Simulation summary

Q: What does HSE06 hybrid DFT give for F incorporated on the O sublattice (F<sub>O</sub>) (site 2 of 6) in LaTiNbO<sub>6</sub> (#5) (1 in 24)?
A: The computed width of the largest electronic gap close to E<sub>F</sub> is 3.257 eV, the computed energy gap between occupied and unoccupied states is 1.802 eV, the total magnetization of the cell is 1 Bohr magnetons and the largest local magnetic moment (spin contribution) is 0.578 Bohr magnetons.

Task: estimate the SOGGA result for a Sr<sub>2</sub>BiF<sub>2</sub>(101) slab (#139) (15.5 Å film).
Answer: density of states within about 0.2 eV of the Fermi energy 0.101 states/eV per atom

Q: What does GGA-PBEsol give for a ScHfAg(001) slab (#62) (6.0 Å film)?
A: The surface formation energy is 2.19 J/m2.

Q: What does PBEsol+SOC give for NbCrC<sub>2</sub> (#123)?
A: The magnetization M is 0.43 μB/atom.

Task: estimate the r2SCAN meta-GGA result for GaAl<sub>2</sub>As<sub>3</sub> (#8).
Answer: unit cell dimension a 6.944 Å, unit-cell parameter b 12.05 Å, lattice parameter c 4.013 Å, calculated density 4.224 g/cm3, mean distance to the closest neighbouring atom 2.455 Å and mean separation ⟨d⟩ between gallium and its 4 closest neighbors 2.459 Å

Q: What does PET-OMAD-S (machine-learned potential) give for Ir<sub>3</sub>RhAl<sub>4</sub> (#139)?
A: The single-crystal elastic constant C44 is 126.9 GPa, the Voigt-Reuss-Hill Poisson ratio ν<sub>VRH</sub> is 0.285, the polycrystalline longitudinal elastic wave velocity v<sub>l</sub> is 5.445 km s⁻¹, the polycrystalline transverse sound velocity is 2.988 km s⁻¹ and the Debye temperature (elastic) is 418.6 K.

Task: estimate the PBEsol+DMFT result for a neutral Co vacancy in Ti4CoPd (P4/mmm) (24-atom cell).
Answer: max. long-lived d moment (PM state) 0.377 Bohr magnetons and max. instantaneous d moment 1.671 Bohr magnetons

Task: estimate the r²SCAN-L result for neutral B in an interstitial position (B<sub>i</sub>) in Ta<sub>4</sub>AlSi (#124) (24-atom cell, from the pure elements) (remark: doubtful: it includes the strain energy of another functional's geometry).
Answer: energy of formation 0.97 eV